Computed values

Interstitial Co in monoclinic HfO2 (space group P21/c) (charge +2, spin 1/2, about Ci symmetry, nucleus: Hf with 7 O at 2.05 to 2.23 Å and 1 Co at 2.53 Å, 2.53 Å from the atom with the most spin, mean of 2 alike) was studied in HSE06 hybrid DFT (remark: hardly checked against measurements for such a metal; the isotropic part lacks core polarization), where its isotropic ¹⁷⁷Hf hyperfine coupling a equals -0.56 MHz and its axial ¹⁷⁷Hf hyperfine coupling b (A∥ = a + 2b) equals 0.28 MHz.
the N_O defect in a-In-Ga-Zn-O with a cation ratio of In:Ga:Zn = 1:2:1 (at an O site originally bonded to Zn at 1.93 Å, Zn at 1.94 Å, Zn at 2.01 Å, Ga at 2.02 Å) was studied in DD-PBE0 (remark: a learned potential made the glass; not checked against measurements, and a related check on crystals missed; one site in one model), where its transition level below conduction band (+1/-1) equals 1.36 eV and its transition level above valence band (+1/-1) equals 2.27 eV.
Within r2SCAN meta-GGA, missing O atom with N added, near the boundary of amorphous Al₂O₃ on amorphous InGaZnO₄ (1.4 Å into the amorphous Al2O3 from interface 2) (remark: one site in one model; one charge is only metastable; the glass itself may hold the carrier; the same calculation in HSE06 missed its lab check) is found to have a transition level above valence band of amorphous InGaZnO4 (+1/0) of -0.21 eV.
the reaction CH2CHCHCCH2* → CH2CCHCCH2* + H* on Si-terminated PtSi(011) (axes b < a < c) was studied in rev-vdW-DF2 (remark: not checked against measurements), where its reaction energy (each species adsorbed separately) equals 0.55 eV.
Within HSE06 hybrid DFT, missing O atom with N added, near the boundary of amorphous SiO₂ on amorphous InGaZnO₄ (6.4 Å into the amorphous InGaZnO4 from interface 1) (remark: one site in one model; a metastable level; the glass itself may hold the carrier; this method missed its lab check) is found to have a transition level above valence band of amorphous InGaZnO4 (0/-1) of 1.78 eV.
Within harmonic transition-state theory on optB88-vdW//rev-vdW-DF2, the dissociation of Sc(CH₃C(CH₂)CH₃)Cl₂* into ScCl₂* and CH₃C(CH₂)CH₃* on Al/Sc-terminated Al₃Sc(111) (remark: the same calculation in rev-vdW-DF2 missed its lab check on barriers; only an estimate, as no saddle converged) is found to have a log10 of the forward rate constant in s⁻¹ (200 °C) of 7.3, a log10 of the forward rate constant in s⁻¹ (300 °C) of 8.3, a log10 of the forward rate constant in s⁻¹ (400 °C) of 9.0 and a log10 of the backward rate constant in s⁻¹ (300 °C, per site at unit coverages) of 11.7.
A Mo-for-Al substitution in zinc-blende AlP (space group F4̄3m) was studied in HSE06 hybrid DFT (remark: less sure for a partly filled d or f shell), where its transition level above valence band (+1/0) equals 1.46 eV, its transition level below conduction band (+1/0) equals 0.83 eV, its transition level above valence band (0/-1) equals 2.08 eV and its transition level below conduction band (0/-1) equals 0.20 eV.
Within r²SCAN-D4//ωB97X-D3(BJ), the gas-phase dissociative ionization e⁻ + Cr(acac)3 → Cr(acac)2⁺ + acac + 2 e⁻ (acac: acetylacetonato) (remark: not checked against measurements) is found to have a thermochemical threshold energy at 0 K of 9.77 eV.
Within HSE06 on r²SCAN geometries, an In atom (bonded to 6 O; 3.50 Å from the defect) at an O vacancy holding two H (charge +2; as one H on metal and a hydroxyl; the missing O was bonded to 1 In and 2 Ga; nearest metals Ga at 1.8 Å, Ga at 1.9 Å, In at 2.4 Å, Ga at 3.4 Å and In at 3.8 Å) in amorphous In-Ga oxide (In:Ga = 1:1) (remark: such values missed their lab check, which had only other elements; a learned potential made the glass) is found to have a quadrupole coupling C_Q of ¹¹⁵In of 171 MHz.
Within ωB97X-D3(BJ), the gas-phase oxidative addition Ru(C2H5)Cp(CO) + CH4 → RuH(C2H5)(CH3)Cp(CO) is found to have a transition-state entropy at 298 K and 1 bar (relative to the separated reactants, singlet path, step 1 of 2) of -87.0 J/(mol K) and a zero-point contribution to the transition-state enthalpy (relative to the separated reactants, singlet path, step 1 of 2) of 2.3 kJ/mol.
gaseous ZrCl3(O2CH) (name: trichloro(formato)zirconium) was studied in ωB97M-V without VV10//ωB97X-D3(BJ), where its dipole moment equals 3.04 D.
A Si-for-Al substitution in monoclinic intermetallic CuAl (space group C2/m) (the 4i Al site whose nearest neighbor is Cu at 2.50 Å, cell with β = 125°) was studied in PBEsol + defect scattering theory (remark: not checked against measurements), where its residual resistivity in the dilute limit (averaged over directions) equals 1.50 μΩ cm per at.%.
A Ga atom (neighbours O at 1.84, 1.87 and 1.89 Å; nearest metal Ga at 3.01 Å; 1.67 Å from the defect) with the most spin in its sphere at an O vacancy (charge +1; the missing O was bonded to 3 Ga; nearest metals Ga at 1.7 Å, Ga at 2.1 Å, Ga at 2.4 Å, Ga at 3.2 Å and Ga at 3.4 Å) in a-Ga₂O₃ was studied in r2SCAN meta-GGA (remark: a learned potential made the glass; this form is never the stable one in HSE06), where its net s spin on the atom (in its PAW sphere) equals 0.183 electrons, its net p spin on the atom (in its PAW sphere) equals 0.128 electrons and its net d spin on the atom (in its PAW sphere) equals -0.002 electrons.
the gas-phase reaction MoOCl4 + SiF(OSiH3)3 → Mo(OSi(OSiH3)3)Cl4F (second reactant: a molecular model of a fluoride; surface modeled: silica) was studied in r²SCAN-D4//ωB97X-D3(BJ) (remark: not checked against measurements), where its activation enthalpy at 298 K (from separated reactants, singlet path) equals 103.7 kJ/mol.
Within transition-state theory on rev-vdW-DF2//r²SCAN+rVV10, the reaction O-H* + MoCl5 → O-MoCl4* + HCl at a full inhibitor layer of hexafluoroacetylacetone (enol) (bound by Hhfac + OH* → C5HO2F6* + H2O; 2.7 per nm²) on a-Al₂O₃ with a surface OH coverage of 7.2 per nm² (1.11 nm² cell, gas at 10 Pa) (remark: not checked against measurements; one patch of a glass that a learned potential made; the slab has a lower form; with estimated vibrations) is found to have a log10 of the net rate per site in s⁻¹, ignoring competing reactions (250 °C) of -23.6, a log10 of the net rate per site in s⁻¹, ignoring competing reactions (400 °C) of -18.9 and a log10 of the net rate per site in s⁻¹, ignoring competing reactions (550 °C) of -15.9.
an interstitial O2 molecule in amorphous In-Zn oxide (In:Zn = 1:2) (at a site beside a void where it rests at charge 0 as a triplet O2 molecule, with O bonded to In at 2.52 Å, In at 2.55 Å, and O bonded to Zn at 2.49 Å) was studied in DD-PBE0 (remark: a learned potential made the glass; not checked against measurements, and a related check on crystals missed; one site in one model), where its transition level below conduction band (0/-1) equals 1.08 eV.
B2 PtSc (space group Pm3̄m) (r2SCAN structure) was studied in r²SCAN+SOC + Boltzmann transport with a constant mean free path (remark: the same calculation in r2SCAN missed its lab check; the lattice has imaginary phonons at 295 K in one or more functionals), where its apparent carrier density from the size of the mean Hall coefficient at 295 K equals 13.5 ×10²² cm⁻³ and its Hall mobility at 295 K per nm of mean free path equals 0.557 cm²/(V s).
An N atom (bonded to 2 H and N, and to Ru of the surface) of intact adsorbed N2H4 on Ru(0001)-(2×2) with 0.25 ML of O in hcp sites (coverage 0.99 per nm²) was studied in PBEsol ΔSCF on r²SCAN+rVV10 geometries (remark: not checked against measurements), where its core-level N 1s binding-energy shift (relative to N bonded to 2 H and N in gaseous N2H4, after adding the adsorbate-free surface's work function) equals -0.27 eV.
Within harmonic transition-state theory on RPBE//rev-vdW-DF2, HBr(ads) → Br(ads) + H(ads) on Mo(110) with 6.2 Br atoms per nm² preadsorbed (1.12 nm² cell) (remark: the saddle is mainly another motion than the bond's breaking) is found to have a log10 of the backward rate constant in s⁻¹ (300 °C, per site at unit coverages) of -4.2.
Within LC-ωPBE-D3(BJ)/SMD//B3LYP-D4, the reaction of the OH⁻ anion with Si(OH)F₂–OSiH₃ (model compound for SiO₂) that cleaves the Si–O linkage in water (3 further explicit waters, etchant at 1 mol/L, an alternative to the lowest path found, associative path) (remark: this method missed its lab check) is found to have a Gibbs energy barrier at 25 °C (largest rise from the reactants or any minimum reached first) of 63.4 kJ/mol.
Within r2SCAN meta-GGA, layered hexagonal (held flat) Al0.67Sc0.33N with La on 8.33% of the cation sites (clamped to the wurtzite phase's (0001) plane at +2% biaxial strain, one quasi-random Al28Sc16La4N48 cell) (remark: not checked against measurements) is found to have a lattice constant a of 3.400 Å and a lattice constant c of 4.605 Å.
SnO₂ (tetragonal, P42/mnm) with 6.25% Sb occupancy of the Sn site (1.7×10²¹ cm⁻³) (periodic array of neutral dopants, at the undoped r2SCAN lattice, no spin-orbit coupling) was studied in TASK on r²SCAN geometries (remark: the same calculation in HSE06 missed its lab check), where its theoretical change in the band gap on doping (between the host-like band edges) equals -0.253 eV.
Within HSE06 on r²SCAN geometries, an O atom (bonded to 4 In; 2.74 Å from the defect) at an O vacancy holding one H (charge -1; as H on metal; the missing O was bonded to 4 In; nearest metals In at 1.8 Å, In at 2.0 Å, In at 2.6 Å, In at 2.8 Å and In at 3.4 Å) in amorphous oxide with a metal composition of In:Ga:Zn = 4:1:1 (remark: such values missed their lab check; a learned potential made the glass; it may ionize in a larger cell; metals trap two of the electrons, and in HSE06 such forms are almost never as stable as charge +1) is found to have a quadrupole coupling C_Q of ¹⁷O of -3.65 MHz.
H interstitial in amorphous In-Ga-Zn-O (In:Ga:Zn = 10:1:1) (177-atom sample no. 5, Fermi level at the conduction band minimum, against ½H2) was studied in DD-PBE0 (remark: a learned potential made the glass; the activation energy is too high, to judge by measurements), where its lowest formation energy plus long-range migration barrier (charge +1) equals 0.03 eV.